## CdIn2Se2S2 (C2)
r²SCAN results
mean separation ⟨d⟩ between selenium and its 3 closest neighbors: 2.620 angstrom
mean separation ⟨d⟩ between sulfur and its 3 closest neighbors: 2.513 angstrom

## P₄SeS₅ (Cm)
PBE+D3(BJ) results
mean separation ⟨d⟩ between selenium and its 3 closest neighbors: 2.456 angstrom
mean separation ⟨d⟩ between sulfur and its 3 closest neighbors: 2.356 angstrom

## Ge8S4TeSe3 (Cm)
rev-vdW-DF2 results
mean separation ⟨d⟩ between selenium and its 3 closest neighbors: 2.588 angstrom
mean separation ⟨d⟩ between tellurium and its 3 closest neighbors: 2.742 angstrom